harmonic transition-state theory on r2SCAN+rVV10//rev-vdW-DF2 run on reaction (CH3)2NNH2* → N(CH3)2* + NH2* on Ru(0001) precovered with 1.3 dmbd per nm², 1.59 nm² cell, dmbd: 2,3-dimethylbutadiene (remark: the same calculation in rev-vdW-DF2 missed its lab check on clean surfaces' barriers; may be too fast, as any rise to the separated fragments isn't counted) finished: log10 of the rate constant of the forward reaction in s⁻¹ at 200 °C = 9.4, log10 of the rate constant of the forward reaction in s⁻¹ at 300 °C = 10.0, log10 of the rate constant of the forward reaction in s⁻¹ at 400 °C = 10.5
ωB97M-V/SMD//B3LYP-D4 run on the aqueous oxidation of the Si-Ge bond of Si(OH)3-Ge(SiH3)3 (a cluster model of SiGe) by HO2⁻, 3 further explicit waters, etchant at 1 mol/L, multistep oxidation (remark: this method missed its lab check) finished: G_rel of the product complex (25 °C, reference: infinitely separated reactants) = -450.0 kJ/mol
HSE06 on r2SCAN geometries run on amorphous In-Zn-O with In:Zn = 5:1, O atom (bonded to 4 In; 3.57 Å from the defect) at interstitial H (charge +1; as a hydroxyl; nearest metals In at 2.6 Å, In at 2.8 Å, In at 2.9 Å, In at 2.9 Å and In at 3.1 Å) (remark: such values missed their lab check; a learned potential made the glass; the sign means little, as η is near 1) finished: ¹⁷O NMR quadrupolar coupling parameter C_Q = -2.31 MHz
r2SCAN on r2SCAN+rVV10 geometries run on NH-terminated TiN(111) (1 ML of NH on the sites of the next N layer), C atom (in C7H13N2Ti; bonded to 3 H and N; one of 2 alike) of the adsorbed product of the step N-Ti(C5H5)(NMe2)2* + NH3 → N-Ti(C5H5)(NH2)(NMe2)* + HNMe2 (earlier: TiCp(NMe2)3 binds at N-H and loses NMe2 as HNMe2), coverage 1.08 per nm² (remark: an idealized termination; the product may have lower forms; the hole is probably overscreened in this small cell) finished: q_Bader(C) with the core hole (hole charge included) = -0.77 e, ΔN_Bader of the adsorbate (core-hole state minus ground state, overestimates charge transfer) = 0.58
DD-PBE0 on HSE06 geometries run on β-silicon nitride [P63/m, hexagonal], (Ti(Si) + C(Si)) complex, charge -3, spin 1/2, about C1 symmetry, nucleus: Si with 4 N at 1.70 to 1.76 Å, 2.95 Å from the atom with the most spin finished: atomic spin population (Voronoi partitioning) = 0.002 electrons
DFT (PBEsol) run on Ta self-diffusion along the Σ7 (321)[-111] symmetric tilt grain boundary in bcc Ta (remark: the same calculation in r2SCAN missed its lab check; metastable, as the host can rebuild around the defect; may depend on the cell's width) finished: activation energy difference relative to bulk diffusion, along the easiest direction = -1.72 eV
r2SCAN+rVV10 run on α-cristobalite SiO2(101) with 4.9 single silanols per nm², band of the Si-O stretch of OH bonded to Si (mixed with the motion of the slab's own bonds; bend of OH bonded to Si; the higher in wavenumber of 2 such; 4 modes per cell) at the reacting site after the step O-H* + MoCl5 → O-MoCl4* + HCl, 1.6 nm² cell (remark: the product may have lower forms) finished: mean internuclear distance r of the bonds taking part in the stretch = 1.618 Å, bond-parallel Cartesian force constant k_∥ between the two bonded atoms = 28.1 eV/Å², proportion of the band due to the named motion = 60 %
DFT (r2SCAN) run on amorphous InGaZnO4 quenched at 3 K/ps, Zn atom (bonded to 4 O; 2.07 Å from the defect) at an O vacancy (charge +2; the missing O was bonded to 1 Ga and 2 Zn; nearest metals Zn at 2.1 Å, Ga at 2.1 Å, Zn at 2.9 Å, In at 2.9 Å and Ga at 3.1 Å) (remark: not checked against measurements; a learned potential made the glass; includes a lasting rearrangement of the glass; without the cell's charged background, about 0.2 eV higher per unit of positive charge; with the core hole its sign may differ) finished: initial-state contribution to the Zn 1s binding energy shift from the average over Zn atoms in the defect-free film = 0.24 eV, Zn 1s BE shift (initial state only, same atom, defective minus pristine) = -0.03 eV
r2SCAN with a full core hole run on amorphous In-Ga-Zn oxide (In:Ga:Zn = 2:1:1), O atom (neighbours Ga at 1.83 Å (which has 4 O), Ga at 1.95 Å (5 O), In at 2.16 Å (6 O)), defect-free, quenched sample 8, 1 eV broadening, energy scale calibrated to ZnO's measured peak (remark: not checked against measurements; a learned potential made the glass) finished: O K-edge XANES peak height (absolute cross section, peak 1 of 4) = 0.84 Mb, maximum cross-section σ_max of O K-edge absorption peak 2 of 4 = 0.67 Mb, σ_abs at the 3rd of 4 O K-edge peaks = 0.95 Mb, O K-edge NEXAFS peak height (absolute cross section, 4th of 4 peaks) = 0.35 Mb
rev-vdW-DF2//r2SCAN+rVV10 run on iridium (111) surface, bare before adsorption, with 11.8 × 10¹⁴ H atoms/cm² adsorbed, removal of one surface atom as IrH(g), 0.76 nm² cell (remark: not checked against measurements; an upper bound) finished: E_rem, lowest value among the sites found, any ligands sourced from the surface = 8.09 eV
rev-vdW-DF2 run on Si(110) surface with all other sites capped by H, band of the bend of SiH bonded to three Si (2 modes per cell) beside the reacting site before the step Si2H6(g) → SiH3* + SiH3* (at two bonded surface atoms (bare Si and bare Ge)), 1.3 nm² cell (remark: not checked against measurements) finished: out-of-plane IR intensity per cell = 1.1 km/mol
DFT (r2SCAN) run on hexagonal lanthanum oxide [P-3m1, trigonal], (Ge(La) + Ge(La)) complex, charge 0 finished: net atomic charge from Bader analysis for one O atom 4.3 Å from the center of the defect = -1.39 e, net atomic charge from Bader analysis for one O atom 4.4 Å from the center of the defect = -1.40 e, net atomic charge from Bader analysis for one O atom 4.5 Å from the center of the defect = -1.40 e, net atomic charge from Bader analysis for one O atom 4.9 Å from the center of the defect = -1.37 e, net atomic charge from Bader analysis for one La atom 5.0 Å from the center of the defect = 2.10 e